DFT (PBEsol) gives Mo substituting for Al in rhombohedral LaAlO3 in R-3c (1 in 8) a net spin magnetization integrated over the cell of 3.001 μ_B and a maximum spin magnetic moment on a single atom of 2.111 μ_B.
DFT (LDA) gives V substituting for Cd (site 1 of 2) in Mg2Cd3Te5 in Cm (1 in 9) a net spin magnetization integrated over the cell of 2.977 μ_B and a maximum spin magnetic moment on a single atom of 2.498 μ_B.
HSE03 gives a neutral O vacancy (next to 2 Ga and 1 Sb) in MnGa2SbO8 in Cmmm (24-atom cell) a net spin magnetization integrated over the cell of 6 μ_B and a maximum spin magnetic moment on a single atom of 2.754 μ_B.
DFT (PBEsol) gives a Co-for-Rh substitution in In5RhCe in P4/mmm, no. 123 (substitution level 1/4) a net spin magnetization integrated over the cell of 2.777 μ_B, a maximum spin magnetic moment on a single atom of 0.572 μ_B, a density of states N(E) averaged over approximately EF ± 0.4 eV of 1.203 states/eV per atom and a spin polarization around the Fermi energy of 37.93 %.
vdW-DF gives a vanadium-for-Sn substitution in SnZn2Se4 in I-4, no. 82 (substitution level 1/5) a net spin magnetization integrated over the cell of 1 μ_B and a maximum spin magnetic moment on a single atom of 1.074 μ_B.
DFT (r2SCAN) gives a neutral missing Sc atom (site 3 of 3) in AlSc5N6 in Pmmm, no. 47 (48 atoms per supercell) (remark: doubtful: the moment doesn't fit the electron count, so bands are partly filled on this k-mesh) a net spin magnetization integrated over the cell of 1.22 μ_B and a maximum spin magnetic moment on a single atom of 0.225 μ_B.
MS0 predicts that Ge substituting for Al in In2GaAl3As6 in P31m (1 in 9) (remark: doubtful) has a net spin magnetization integrated over the cell of 0.271 μ_B and a maximum spin magnetic moment on a single atom of 0.034 μ_B.
DFT (PBEsol) predicts that Bi substituting for In in Ti3InN in Pm-3m (1 in 8) (remark: doubtful: the moment doesn't fit the electron count, so bands are partly filled on this k-mesh) has a net spin magnetization integrated over the cell of 0.577 μ_B and a maximum spin magnetic moment on a single atom of 0.038 μ_B.
DD-r²SCANH predicts that a neutral missing In atom in Al3GaIn2Sb6 in Pmm2, no. 25 (48 atoms per supercell) (remark: doubtful) has a net spin magnetization integrated over the cell of 1 μ_B.
PBEsol+SOC predicts that a Rh-for-Si substitution in chalcopyrite magnesium silicon phosphide in I-42d, no. 122 (substitution level 1/10) has a net spin magnetization integrated over the cell of 0.906 μ_B, a maximum spin magnetic moment on a single atom of 0.219 μ_B and a max. abs. orbital moment on a single atom of 0.010 μ_B.
r²SCAN+D3(BJ)-ATM predicts that a neutral In vacancy (site 2 of 4) in In6N2P3As in Cm (36-atom cell) (remark: doubtful: the moment doesn't fit the electron count, so bands are partly filled on this k-mesh) has a net spin magnetization integrated over the cell of 0.674 μ_B and a maximum spin magnetic moment on a single atom of 0.044 μ_B.
DFT (r2SCAN) gives a Ga-for-Cu substitution in CuPt6Fe in P4/mmm, no. 123 (substitution level 1/4) (remark: doubtful) a net spin magnetization integrated over the cell of 18.34 μ_B.
PBEsol+D3(BJ) gives Al substituting for Ge in Ge2SiN4 in I-42d (12.5% Al) a net spin magnetization integrated over the cell of 1.001 μ_B and a maximum spin magnetic moment on a single atom of 0.035 μ_B.
r²SCAN+rVV10 gives Al substituting for Ta in Ta2O5 in Pmmn (12.5% Al) (remark: doubtful: the moment doesn't fit the electron count, so bands are partly filled on this k-mesh) a net spin magnetization integrated over the cell of 1.738 μ_B and a maximum spin magnetic moment on a single atom of 0.985 μ_B.
DFT (PBEsol) gives a Hg-for-Al substitution (site 2 of 2) in Al2GaSc2N5 in R3m, no. 160 (substitution level 1/8) (remark: doubtful) a net spin magnetization integrated over the cell of 0.375 μ_B and a maximum spin magnetic moment on a single atom of 0.058 μ_B.
TASK predicts that a neutral missing Be atom in ZnBeS2 in Pna2_1, no. 33 (32 atoms per supercell) (remark: doubtful: the moment doesn't fit the electron count, so bands are partly filled on this k-mesh) has a net spin magnetization integrated over the cell of 1.871 μ_B and a maximum spin magnetic moment on a single atom of 0.249 μ_B.
hybrid DFT (HSE06) predicts that a neutral missing O atom (next to 3 Fe and 1 Mn) in Fe4ZnMnO8 in F-43m, no. 216 (28 atoms per supercell) has a net spin magnetization integrated over the cell of 18 μ_B and a maximum spin magnetic moment on a single atom of 4.240 μ_B.
MVS gives a neutral missing P atom in Ba3Sb2P in P-62m, no. 189 (36 atoms per supercell) (remark: doubtful: the moment doesn't fit the electron count, so bands are partly filled on this k-mesh) a net spin magnetization integrated over the cell of 0.750 μ_B and a maximum spin magnetic moment on a single atom of 0.018 μ_B.
DFT (PBEsol) predicts that a Li-for-Ge substitution in L12 Fe3Ge (substitution level 1/8) (remark: doubtful) has a net spin magnetization integrated over the cell of 52.29 μ_B.
rVV10 gives Zn on a lattice site (site 1 of 2) in graphite (carbon) in P6_3/mmc, no. 194 (substitution level 1/48) (remark: doubtful: the moment doesn't fit the electron count, so bands are partly filled on this k-mesh) a net spin magnetization integrated over the cell of 1.545 μ_B and a maximum spin magnetic moment on a single atom of 0.132 μ_B.
DFT (r2SCAN) gives a neutral missing Fr atom in YFrO2 in P6_3/mmc, no. 194 (32 atoms per supercell) a net spin magnetization integrated over the cell of 0.941 μ_B and a maximum spin magnetic moment on a single atom of 0.077 μ_B.
optB88-vdW+U predicts that a Se-for-O substitution (next to 2 Ge) in MnGdGe2O7 in Cmme, no. 67 (substitution level 1/28) has a net spin magnetization integrated over the cell of 44 μ_B and a maximum spin magnetic moment on a single atom of 6.841 μ_B.
TM gives a Sb-for-Pb substitution in tetragonal perovskite lead titanate (substitution level 1/8) (remark: doubtful) a net spin magnetization integrated over the cell of 0.111 μ_B and a maximum spin magnetic moment on a single atom of 0.018 μ_B.
DFT (PBEsol) gives a neutral native I interstitial in AcNa2KI6 in R3, no. 146 (30 atoms per supercell) a net spin magnetization integrated over the cell of 1 μ_B and a maximum spin magnetic moment on a single atom of 0.373 μ_B.